Computed values

PET-OMAD-S (machine-learned potential) predicts that Rb5Sr2Bi3 (I4/mmm, #139) has a ΔHf of -0.53 eV/atom. r2SCAN meta-GGA predicts that a neutral vacant copper site (Va(Cu)) in CuAlCl4 (cuprous tetrachloroaluminate) (P-42c, #112) (24 atoms/cell) has an average outward breathing displacement of the defect's nearest neighbours of 0.043 Å and a largest atomic shift in the host crystal of 0.091 Å.